First-principles data

transition-state theory on r2SCAN+rVV10 predicts that the reaction O-H* + Hf(MeCp)2Me(OMe) → O-Hf(MeCp)2Me* + MeOH (Hf(MeCp)2Me(OMe) = methoxo(methyl)bis(methylcyclopentadienyl)hafnium) at a full inhibitor layer of bis(dimethylamino)dimethylsilane (bound by SiMe2(NMe2)2 + H* → SiC4H12N* + C2H7N; 2.1 per nm²) on amorphous SiO2 with 4.1 OH per nm² (1.45 nm² cell, gas at 10 Pa) (remark: not checked against measurements; one patch of a glass that a learned potential made; the slab has a lower form; with estimated vibrations) has a log10(ν / s⁻¹) of the reaction out of the adsorbed state at 250 °C of 9.1 and a log10(k/s⁻¹) from the adsorbed state at 250 °C of -4.8.